crystal; space group; case; theory; remark; result
abstraction reaction RhH(CO)₄ + Cl → Rh(CO)₄ + HCl in the gas phase; -; -; PBE0-D3(BJ)//ωB97X-D3(BJ); the same calculation in ωB97M-V missed its lab check on transition metals' reaction enthalpies; reaction enthalpy at 298 K -152.1 kJ/mol
fully OH-functionalized Si(111), one OH per top-layer atom; -; "Cl atom (in Cl2MoO2; bonded to Mo; one of 2 alike) of reacted MoO2Cl2 (split into Cl2MoO (on O) and O (on Si)), adsorption density 0.87 nm⁻²"; PBEsol ΔSCF on r²SCAN+rVV10 geometries; "not checked against measurements; an idealized termination; other products may be lower"; core-level Cl 2p3/2 binding-energy shift (relative to Cl bonded to Mo in gaseous MoO2Cl2) -4.20 eV
amorphous Zr2Al2O7; -; one Ne atom; r²SCAN on r²SCAN+rVV10 geometries; "not checked against measurements; a learned potential made the glass; in some cells counted from a lower form of the glass"; "barrier to permeation (highest point of the easiest path through the glass, relative to the free gas, median over 5 cells) 2.98 eV; barrier to diffusion (highest point of the easiest path through the glass, relative to the lowest site, median over 5 cells) 2.46 eV"
diamond-cubic Ge; Fd-3m; As on Ge's site next to a vacancy of Ge, net spin 0 μB at charge -1 and 1 μB at charge -2; HSE06; "the spin is unsure; depends on the cell's size; such energies were too low in their lab check"; "vertical emission energy if radiative (electron capture at charge -1) 0.31 eV; vertical photoionization energy (electron release from charge -2) 0.44 eV; vertical emission energy if radiative (hole capture at charge -2) 0.35 eV; vertical photoionization energy (hole release from charge -1) 0.48 eV"
isolated W adatom on Mo(100); -; -; transition-state theory on RPBE with PBEsol's prefactor; "the same calculation in r2SCAN+rVV10 missed its lab check on barriers; the prefactor is assumed, and may be tenfold off"; "rate per path of exchange with a surface atom (25 °C) 4.6e-14 s⁻¹; rate per path of exchange with a surface atom (100 °C) 7e-09 s⁻¹; rate per path of exchange with a surface atom (250 °C) 0.0056 s⁻¹; rate per path of exchange with a surface atom (400 °C) 11 s⁻¹"
YF3(010) with one added YF3 unit; -; reaction Y* + 3 F* + 3 HCl(g) → YCl3(g) + 3 HF(g) at the added Y atom (originally bonded to 6 F), 1.66 nm² cell; r²SCAN+rVV10; this method missed its lab check on which materials etch; overall reaction energy per atom removed 3.61 eV
NH₂ on the clean TiO₂-terminated tetragonal SrTiO₃(001) surface; -; associative (non-dissociative) adsorption at 0.83 nm⁻²; HSE06-D3//r²SCAN+rVV10; "not checked against measurements; the real surface's reconstruction is left out"; adsorption energy (negative if bound) -1.14 eV
gaseous Cu(acac)(thf); -; name: (acetylacetonato)(tetrahydrofuran)copper; ωB97M-V//ωB97X-D3(BJ); "not checked against measurements; the ion is at best metastable; a dipole-bound anion wouldn't show in this basis"; adiabatic electron affinity (the anion is in loosely held pieces) -0.21 eV
cubic indium oxide; -; tin–fluorine complex (Sn_In–Fᵢ), lowest-energy configuration for each charge state; r2SCAN; not checked against measurements; "lowest principal value of the elastic dipole (positive if it expands the crystal) (charge 0) 0.6 eV; middle principal value of the elastic dipole (positive if it expands the crystal) (charge 0) 5.2 eV; highest principal value of the elastic dipole (positive if it expands the crystal) (charge 0) 6.7 eV"
transformation of H₂O plus Si(OH)₃(CF₃) into CHF₃ plus Si(OH)₄ under aqueous conditions; -; 1 M undissociated species in pure water, implicit solvent only; ωB97M-V/C-PCM//B3LYP-D4; checked against only a few measurements; Gibbs energy of reaction at 25 °C -136.5 kJ/mol
ZrO₂:In (Pca2₁, 6.25% cation-site substitution, 1.56% of O sites vacant for charge balance); -; +2% biaxially strained (111) film, disorder represented by a single Zr₃₀In₂O₆₃ SQS, concerted polarization flip via Pbcm as the oxygens pass between cations from one side of their plane to the other; LDA; not checked against measurements; "switching barrier 170.5 meV per formula unit; energy of the reversed state relative to the start, with the dopants left in place 13.4 meV per formula unit; spontaneous polarization (half the charge switched along c) 70.5 μC/cm²"
Si-O bond cleavage in Si(C(CH₃)₃)(OH)₂-OSiH₃ by HF in aqueous solution (low-k film or silane monolayer cluster model); -; 3 extra explicit H2O, [etchant] = 1 M, associative alternative to the lowest pathway found; LC-ωPBE-D3(BJ)/SMD//B3LYP-D4; this method missed its lab check; Gibbs energy barrier at 25 °C (largest rise from the reactants or any minimum reached first) 88.2 kJ/mol
amorphous indium zinc oxide with an atomic In:Zn ratio of 2:1; -; O atom (bonded to 4 In at 2.16 to 2.39 Å), sample 5, generated by quenching, no defect introduced; r²SCAN with semicore states; "such values missed their lab check; a learned potential made the glass"; quadrupole coupling C_Q of ¹⁷O 4.26 MHz
the transition state of the gas-phase ligand exchange Mo(CH2CHCH2)4 + SiH2Cl2 → Mo(CH2CHCH2)3Cl + SiH2ClCH2CHCH2; -; singlet path; ωB97X-D3(BJ); -; "magnitude of the imaginary frequency 47 cm-1; total Hirshfeld charge on the first reactant's atoms 0.56 e"
Ni_W–H_ad defect pair in a free-standing trigonal-prismatic (2H) WS₂ monolayer; -; -; HSE06; not checked against measurements; binding energy (positive if they attract) (between neutral defects) 2.43 eV
reaction Ir(CH2CHCHCH2)(Cp)* → Ir(CH2CHCCH2)(Cp)* + H* on Ir(211) precovered with 7.7 NH per nm²; -; lateral cell area: 1.82 nm²; rev-vdW-DF2; the barrier may be too high, as the path starts above the reactants' lowest state; "C-H distance in the transition state (breaking bond) 1.50 Å; magnitude of the transition state's imaginary frequency (rigid slab) 706 cm-1; net Bader charge on the adsorbate in the transition state -0.18 e; zero-point correction to the forward barrier -0.15 eV"